Simulation summary

At the DFT (r2SCAN) level, Si in hcp Ru at the symmetric tilt grain boundary with boundary plane (11-23) and rotation axis [1-100] (solute on the roomiest Ru site, 0.83 nm² of boundary per solute atom) (remark: this method missed its lab check) shows a ΔE_seg (bulk Ru substitutional reference, negative = exothermic segregation) of -0.57 eV. At the DFT (PBEsol) level, O at the Ru/TiN coincidence phase boundary, (0001) plane of Ru against the Ti-terminated (111) plane of TiN (solute coverage 1 atom per 1.01 nm², 16:13 coincidence cell, 13.9° rotation, TiN strained 0.3% and 0.3%) (remark: the same calculation in r2SCAN missed its lab check; an idealized interface, with no sites tried inside the TiN; the conductor would break within itself first) shows a Rice-Wang change in cleavage work per impurity atom (negative when embrittling), impurity left on the TiN side of the cleaved interface of -3.05 eV.